First-principles data

1. Nb$_4$CuSi (P4/mcc, #124), copper-site gold, 1/4 substitution: optB86b-vdW (remark: doubtful: it includes the strain energy of another functional's geometry) substitution energy -0.02 eV
2. Ga$_4$N$_3$As (Pm, #6), neutral vacancy on the nitrogen sublattice (site 3 of 3), supercell size: 32 atoms: GGA-PBEsol density of states within about 0.4 eV of the Fermi level 0.150 states/eV per atom
3. CaPt$_3$Al$_2$ (P6/mmm, #191): OFR2 (remark: doubtful: it includes the strain energy of another functional's geometry) formation energy -1.04 eV/atom
4. (001) PtSbAs surface (P2$_1$3, #198), t$_{film}$ = 6.2 Å: r²SCAN electron affinity 4.61 eV
5. TaIr (Pmma, #51), iridium-site germanium (site 1 of 2), 1/12 substitution: PET-OMat-S (machine-learned potential) substitution energy 1.28 eV
6. CdZn$_2$S$_3$ (P6$_3$mc, #186), zinc-site aluminum (site 2 of 2), 1/16 substitution: r²SCAN substitution energy 1.00 eV
7. Co$_5$NiAg$_2$ (Cm, #8), silver-site indium (next to 2 Ag and 11 Co), 1/6 substitution: r²SCAN (remark: doubtful: it includes the strain energy of another functional's geometry) substitution energy -0.54 eV
8. (100) ZrTi$_2$Nb$_6$ surface (C2/m, #12), t$_{film}$ = 9.6 Å: HSE12s+SOC (remark: doubtful: it includes the strain energy of another functional's geometry) surface energy 2.57 J/m2
9. Mo3WOs2Te8 (P1): CAM-B3LYP (remark: doubtful: it includes the strain energy of another functional's geometry) energy of mixing from Mo2OsTe4 and W2OsTe4 in the P-1 structure -2.701 meV/atom
10. Zr$_2$Ti$_3$NbN$_6$ (Pm, #6), neutral vacancy on the titanium sublattice (site 3 of 3), supercell size: 24 atoms: r²SCAN mean outward shift of the defect site's first shell of neighbours 0.106 Å, largest shift of a host atom 0.142 Å
11. ordered Mg$_{0.5}$Zn$_{0.5}$Se (P3m1, #156), selenium-site antimony (next to 1 Mg and 3 Zn), 1/18 substitution: GGA-PBEsol (remark: doubtful: the moment doesn't fit the electron count, so bands are partly filled on this k-mesh) net spin moment of the cell 0.745 μB, largest spin moment on one atom 0.144 μB
12. hcp Ni, substitutional zinc atom, 1/36 substitution: GGA-PBEsol density of states within about 0.4 eV of the Fermi level 1.583 states/eV per atom, spin polarisation near the Fermi level -68.31 %, largest spin moment on one atom 0.686 μB
13. (100) WPtCu surface (P4/nmm, #129), t$_{film}$ = 6.9 Å: GGA-PBEsol work function 4.76 eV
14. L12 TaRh$_3$ (Pm$\bar{3}$m, #221): WC density of states within about 0.4 eV of the Fermi level 0.627 states/eV per atom
15. (11$\bar{2}$0) Sc$_2$CS surface (P6$_3$/mmc, #194), t$_{film}$ = 3.4 Å: rev-vdW-DF2 ionization energy 4.51 eV
16. (010) BaCu$_2$Ga$_5$ surface (Immm, #71), t$_{film}$ = 17.7 Å: optPBE-vdW (remark: doubtful: it includes the strain energy of another functional's geometry) surface energy 0.88 J/m2
17. ordered BeS$_{0.5}$Se$_{0.5}$ (I$\bar{4}$2d, #122), sulfur-site bromine, 1/8 substitution: GGA-PBEsol substitution energy 2.56 eV
18. HfZr2NbN4 (R-3m): r2SCAN-L density of states within about 0.2 eV of the Fermi level 0.363 states/eV per atom
19. (001) Fe$_5$Ni$_6$Ge surface (Immm, #71), t$_{film}$ = 5.2 Å: r²SCAN density of states within about 0.2 eV of the Fermi level 0.741 states/eV per atom, largest spin moment on one atom 3.310 μB
20. KNa$_2$P (Pmmn, #59), neutral fluorine interstitial, supercell size: 32 atoms: r²SCAN largest spin moment on one atom 0.136 μB
21. ordered In$_{0.4}$Ga$_{0.6}$P (C2, #5), neutral phosphorus self-interstitial, supercell size: 30 atoms: HSE computed gap between filled and empty levels 0.801 eV, net spin moment of the cell 1 μB, largest spin moment on one atom 0.209 μB
22. Sn$_3$PtS$_6$Te$_2$ (Cm, #8), neutral vacancy on the sulfur sublattice (site 1 of 4), supercell size: 24 atoms: HSE mean outward shift of the defect site's first shell of neighbours 0.070 Å, largest shift of a host atom 0.687 Å
23. Hf$_2$SnS$_5$Te (P3m1, #156), neutral tellurium self-interstitial, supercell size: 36 atoms: HSE06+D3(BJ) (remark: doubtful) density of states within about 0.4 eV of the Fermi level 0.067 states/eV per atom
24. (100) FeCuAl surface (P4/nmm, #129), t$_{film}$ = 5.8 Å: HSE computed band gap 0.00 eV